Calculations on a surface O atom (bonded to 3 Hf; 1.7 Å below the surface's top heavy atom; one of 4 alike) of bare monoclinic HfO2(001) with r2SCAN+rVV10 (remark: the surface is metastable, as it has a lower form) yield a d_min(O–Hf) of 1.95 angstrom and a length of the longest oxygen–hafnium bond of 2.19 angstrom.